Computed values

In2B2P3As (R3m) by optB88-vdW (remark: doubtful: it includes the strain energy of another functional's geometry) -> formation enthalpy 0.2 eV atom⁻¹
Mn₃Co₄ (R3̄m) by DFT (PBE) (remark: doubtful: it includes the strain energy of another functional's geometry) -> formation enthalpy 0.2 eV atom⁻¹
VMo₃SeTe₇, two-dimensional (2D) nanosheet by rev-vdW-DF2 -> formation enthalpy -0.2 eV atom⁻¹
Re₂S₃Se (P6̄m2) by PBE+D3(BJ) -> formation enthalpy -0.3 eV atom⁻¹